First-principles data

[optB88-vdW//rev-vdW-DF2] MoF3 adsorbed on Mo(110) (remark: the same calculation in rev-vdW-DF2 missed its lab check on binding energies; some starts fell apart, so it may be short-lived): ΔG_ads (harmonic approximation, 200 °C, 10 Pa) = -2.83 eV, ΔG_ads (harmonic approximation, 300 °C, 10 Pa) = -2.55 eV, ΔG_ads (harmonic approximation, 400 °C, 10 Pa) = -2.27 eV
[rev-vdW-DF2] CH3C(CH3)NH adsorbed on Si-terminated hexagonal MoSi2(10-11) (remark: this method missed its lab check on binding energies): ΔG_ads (harmonic approximation, 200 °C, 10 Pa) = -0.45 eV, ΔG_ads (harmonic approximation, 300 °C, 10 Pa) = -0.15 eV, ΔG_ads (harmonic approximation, 400 °C, 10 Pa) = 0.14 eV
[optB88-vdW//rev-vdW-DF2] AlF/Ru(0001) (remark: the same calculation in rev-vdW-DF2 missed its lab check on binding energies): ΔG_ads (harmonic approximation, 200 °C, 10 Pa) = -1.69 eV, ΔG_ads (harmonic approximation, 300 °C, 10 Pa) = -1.46 eV, ΔG_ads (harmonic approximation, 400 °C, 10 Pa) = -1.24 eV
[r²SCAN+rVV10//rev-vdW-DF2] CH3CH2CH3* on γ-TiAl(110) with Al termination (remark: the same calculation in rev-vdW-DF2 missed its lab check on binding energies; the slab's lower magnetic state isn't used): ΔG_ads (harmonic approximation, 200 °C, 10 Pa) = 0.81 eV, ΔG_ads (harmonic approximation, 300 °C, 10 Pa) = 1.02 eV, ΔG_ads (harmonic approximation, 400 °C, 10 Pa) = 1.23 eV
[r²SCAN+rVV10//rev-vdW-DF2] HN(CH3)2 on the Si-terminated C49-TiSi2(021) surface (a < c < b) (remark: the same calculation in rev-vdW-DF2 missed its lab check on binding energies): ΔG_ads (harmonic approximation, 200 °C, 10 Pa) = 0.06 eV, ΔG_ads (harmonic approximation, 300 °C, 10 Pa) = 0.31 eV, ΔG_ads (harmonic approximation, 400 °C, 10 Pa) = 0.56 eV
[r²SCAN+rVV10//rev-vdW-DF2] cyclo[CH2CH2CH2CH2CH2CH2] adsorbed on Ir(211) (remark: the same calculation in rev-vdW-DF2 missed its lab check on binding energies): ΔG_ads (harmonic approximation, 200 °C, 10 Pa) = 0.02 eV, ΔG_ads (harmonic approximation, 300 °C, 10 Pa) = 0.25 eV, ΔG_ads (harmonic approximation, 400 °C, 10 Pa) = 0.47 eV
[optB88-vdW//rev-vdW-DF2] Cl atom adsorbed on the Rh(111) surface (remark: the same calculation in rev-vdW-DF2 missed its lab check on binding energies): ΔG_ads (harmonic approximation, 200 °C, 10 Pa) = -2.50 eV, ΔG_ads (harmonic approximation, 300 °C, 10 Pa) = -2.29 eV, ΔG_ads (harmonic approximation, 400 °C, 10 Pa) = -2.09 eV
[optB88-vdW//rev-vdW-DF2] Al(CH3CH(CH2)CH3)3 adsorbed on Al/Sc-terminated Al3Sc(111) (remark: the same calculation in rev-vdW-DF2 missed its lab check on binding energies): ΔG_ads (harmonic approximation, 200 °C, 10 Pa) = -0.22 eV, ΔG_ads (harmonic approximation, 300 °C, 10 Pa) = 0.08 eV, ΔG_ads (harmonic approximation, 400 °C, 10 Pa) = 0.38 eV
[rev-vdW-DF2] adsorbed SiHCl3 on Si-terminated NbSi2(10-12) (remark: this method missed its lab check on binding energies; some starts fell apart, so it may be short-lived): ΔG_ads (harmonic approximation, 200 °C, 10 Pa) = 0.79 eV, ΔG_ads (harmonic approximation, 300 °C, 10 Pa) = 1.03 eV, ΔG_ads (harmonic approximation, 400 °C, 10 Pa) = 1.26 eV
[RPBE//rev-vdW-DF2] H2O adsorbate on an ε-TaN(10-11) slab with N termination (remark: the same calculation in rev-vdW-DF2 missed its lab check on binding energies): ΔG_ads (harmonic approximation, 200 °C, 10 Pa) = 0.33 eV, ΔG_ads (harmonic approximation, 300 °C, 10 Pa) = 0.56 eV, ΔG_ads (harmonic approximation, 400 °C, 10 Pa) = 0.78 eV
[rev-vdW-DF2] Si2Cl6* on Si-terminated PtSi(011) (setting with b < a < c) (remark: this method missed its lab check on binding energies): ΔG_ads (harmonic approximation, 200 °C, 10 Pa) = 0.79 eV, ΔG_ads (harmonic approximation, 300 °C, 10 Pa) = 1.05 eV, ΔG_ads (harmonic approximation, 400 °C, 10 Pa) = 1.30 eV
[r²SCAN+rVV10//rev-vdW-DF2] AlCl2I on the mixed aluminum/cobalt-terminated CoAl (110) surface (remark: the same calculation in rev-vdW-DF2 missed its lab check on binding energies; a pose with a barely broken bond is lower; some starts fell apart, so it may be short-lived; the slab's lower magnetic state isn't used): ΔG_ads (harmonic approximation, 200 °C, 10 Pa) = -1.29 eV, ΔG_ads (harmonic approximation, 300 °C, 10 Pa) = -1.03 eV, ΔG_ads (harmonic approximation, 400 °C, 10 Pa) = -0.77 eV
[r²SCAN+rVV10//rev-vdW-DF2] adsorbed SiF2 on Si-terminated Mo5Si3(110) (remark: the same calculation in rev-vdW-DF2 missed its lab check on binding energies): ΔG_ads (harmonic approximation, 200 °C, 10 Pa) = -1.32 eV, ΔG_ads (harmonic approximation, 300 °C, 10 Pa) = -1.06 eV, ΔG_ads (harmonic approximation, 400 °C, 10 Pa) = -0.82 eV
[optB88-vdW//rev-vdW-DF2] SiH3N(CH3)2/W(110) (remark: the same calculation in rev-vdW-DF2 missed its lab check on binding energies): ΔG_ads (harmonic approximation, 200 °C, 10 Pa) = -1.65 eV, ΔG_ads (harmonic approximation, 300 °C, 10 Pa) = -1.35 eV, ΔG_ads (harmonic approximation, 400 °C, 10 Pa) = -1.05 eV
[rev-vdW-DF2] adsorbed Zn(C2H5)(hfac) on copper (111), hfac: hexafluoroacetylacetonate (remark: this method missed its lab check on binding energies): ΔG_ads (harmonic approximation, 200 °C, 10 Pa) = 0.26 eV, ΔG_ads (harmonic approximation, 300 °C, 10 Pa) = 0.54 eV, ΔG_ads (harmonic approximation, 400 °C, 10 Pa) = 0.82 eV
[optB88-vdW//rev-vdW-DF2] CH3C(O)CHCCH2* on Si-terminated IrSi(011) (setting with b < a < c) (remark: the same calculation in rev-vdW-DF2 missed its lab check on binding energies): ΔG_ads (harmonic approximation, 200 °C, 10 Pa) = -1.27 eV, ΔG_ads (harmonic approximation, 300 °C, 10 Pa) = -0.94 eV, ΔG_ads (harmonic approximation, 400 °C, 10 Pa) = -0.62 eV